DFT results

Formula; Space group; Theory; Formation energy [eV/atom]
Ba2HgP2; I4/mmm; SOGGA; -0.78